Simulation summary

formula & space group & theory & remark & result & lab value \\
\hline
Ba2CrTaS6 & R-3m & HSE06 & - & theoretical E$_g$^dir 1.35 eV; theoretical E$_g$^SOC 1.32 eV & - \\
Mg2FeNbO6 & R3 & HSE06 & - & theoretical E$_g$^dir 4.11 eV & - \\
PbEr2S4 & Pnma & HSE06 & 4f levels left out & theoretical E$_g$^dir 3.20 eV & - \\
trigonal TlCuGa$_2$Br$_8$ & P$\bar{3}$ & HSE06 & - & theoretical E$_g$^dir 3.19 eV; theoretical E$_g$^SOC 3.15 eV; theoretical smallest direct gap including spin–orbit coupling (SOC) 3.15 eV & - \\
RbCO2N5 & Cc & GW (G0W0 from r2SCAN) & - & theoretical E$_g$^dir 6.46 eV; Z(VBM) 0.78; quasiparticle weight at the conduction band minimum 0.79; theoretical E$_g$^SOC 6.45 eV; theoretical smallest direct gap including spin–orbit coupling (SOC) 6.46 eV & - \\
trigonal W$_2$MoTe$_6$ & P3m1 & HSE06 & - & theoretical E$_g$^dir 1.26 eV; theoretical E$_g$^SOC 0.92 eV; theoretical smallest direct gap including spin–orbit coupling (SOC) 0.92 eV & - \\
AgRu(PO4)2 & C2/m & HSE06 & - & theoretical E$_g$^dir 0.35 eV & - \\
trigonal HgSiAsH & P3m1 & HSE06 & - & theoretical E$_g$^dir 2.37 eV; theoretical E$_g$^SOC 1.78 eV; theoretical smallest direct gap including spin–orbit coupling (SOC) 2.31 eV & - \\
tetragonal NaLi$_3$GeO$_4$ & I4$_1$/a & HSE06 & - & theoretical E$_g$^dir 5.66 eV; theoretical E$_g$^SOC 5.64 eV & - \\
Ag2HfCl6 & P-31m & HSE06 & - & theoretical E$_g$^dir 4.13 eV; theoretical E$_g$^SOC 3.99 eV; theoretical smallest direct gap including spin–orbit coupling (SOC) 4.09 eV & - \\
beta-Yb$_2$Si$_2$O$_7$ & - & HSE06 & - & theoretical E$_g$^dir 4.80 eV & - \\
LaAl2CmO6 & Imm2 & HSE06 & - & theoretical E$_g$^dir 4.85 eV; theoretical E$_g$^SOC 4.49 eV & - \\
orthorhombic Cs$_2$LiInP$_2$ & Ibam & HSE06 & - & theoretical E$_g$^dir 1.97 eV; theoretical E$_g$^SOC 1.89 eV & - \\
monoclinic CsRbSiSe$_3$ & C2/m & HSE06 & - & theoretical E$_g$^dir 3.21 eV; theoretical E$_g$^SOC 3.06 eV & - \\
tetragonal LaYCu$_2$O$_2$Te$_2$ & P4mm & HSE06 & - & theoretical E$_g$^dir 2.37 eV; theoretical E$_g$^SOC 1.78 eV; theoretical smallest direct gap including spin–orbit coupling (SOC) 2.15 eV & - \\
orthorhombic Ag$_2$SnSe$_3$ & Imm2 & HSE06 & - & theoretical E$_g$^dir 0.11 eV; theoretical E$_g$^SOC 0.09 eV; theoretical smallest direct gap including spin–orbit coupling (SOC) 0.09 eV & Ag2SnSe3 (phase not stated): band gap = 0.81 eV (293 K, photoelectric gap, photoconductivity) \\
monoclinic Ga(NO$_2$)(NO$_3$)$_4$ & C2 & HSE06 & - & theoretical E$_g$^dir 3.72 eV; theoretical E$_g$^SOC 3.72 eV & - \\
C13H10O3S4 & P-1 & r2SCAN+rVV10 & - & theoretical E$_g$^dir 0.77 eV & - \\
Sn2Te5 & C2/m & HSE06 & - & theoretical E$_g$^dir 0.80 eV; theoretical E$_g$^SOC 0.31 eV; theoretical smallest direct gap including spin–orbit coupling (SOC) 0.78 eV & - \\
orthorhombic CaIn$_2$O$_4$ & Cmcm & GW (G0W0 from r2SCAN) & - & theoretical E$_g$^dir 3.75 eV; Z(VBM) 0.77; quasiparticle weight at the conduction band minimum 0.83; theoretical E$_g$^SOC 3.61 eV; theoretical smallest direct gap including spin–orbit coupling (SOC) 3.75 eV & CaIn2O4 (Pnma): band gap = 3.2 eV (powder, approximate, RuO2-loaded photocatalyst) \\
triclinic Y$_6$CoBr$_{10}$ & P$\bar{1}$ & HSE06 & - & theoretical E$_g$^dir 0.86 eV & - \\
TlLaZnTe3 & Cmcm, orthorhombic & r2SCAN+rVV10 & - & theoretical E$_g$^dir 1.76 eV; theoretical E$_g$^SOC 1.58 eV & - \\
HgInS & C2/m & HSE06 & - & theoretical E$_g$^dir 1.80 eV; theoretical E$_g$^SOC 1.10 eV; theoretical smallest direct gap including spin–orbit coupling (SOC) 1.70 eV & - \\
trigonal RbPdCr$_2$O$_8$ & P$\bar{3}$ & HSE06 & - & theoretical E$_g$^dir 1.79 eV & - \\
monoclinic NpS$_3$ & P2$_1$/m & HSE06 & - & theoretical E$_g$^dir 1.35 eV & - \\
monoclinic RbPuSn$_2$F$_8$ & P2/m & HSE06 & - & theoretical E$_g$^dir 3.65 eV & - \\
triclinic C$_{16}$H$_{11}$ClN$_2$OS$_2$ & P$\bar{1}$ & r2SCAN+rVV10 & - & theoretical E$_g$^dir 2.41 eV & - \\
triclinic PdNF & P$\bar{1}$ & HSE06 & - & theoretical E$_g$^dir 0.82 eV; theoretical E$_g$^SOC 0.58 eV; theoretical smallest direct gap including spin–orbit coupling (SOC) 0.84 eV & - \\
tetragonal BaYFe$_2$O$_5$ & P4/mmm & HSE06 & - & theoretical E$_g$^dir 1.65 eV & - \\
K3Tb2BiTe6 & C2/m & HSE06 & 4f levels left out & theoretical E$_g$^dir 2.93 eV & - \\
triclinic C$_8$H$_8$Cl$_3$N$_3$O$_4$S$_2$ & P$\bar{1}$ & HSE06 & - & theoretical E$_g$^dir 4.36 eV; theoretical E$_g$^SOC 4.31 eV & - \\
Cs2WBr4F2 & I4/mmm, tetragonal & HSE06 & - & theoretical E$_g$^dir 1.79 eV; theoretical E$_g$^SOC 1.76 eV & - \\